Calculated properties

[PBEsol] Ti3C2Ge (P63/mmc), +1.6% biaxial strain in the (0001) plane: strain normal to the (0001) plane = -0.914 %
[r2SCAN] NbWAl10 (#149), biaxial ε_∥ = +3%, (0001) plane: strain normal to the (0001) plane = -1.470 %
[PBE+D3(BJ)] ordered GaSe0.5S0.5 (#186), biaxial ε_∥ = +1.5%, (0001) plane: strain normal to the (0001) plane = -0.801 %
[PBEsol] ordered Cd0.4Zn0.6S0.8Se0.2 (#160), biaxial ε_∥ = -3.6%, (0001) plane: strain normal to the (0001) plane = 2.553 %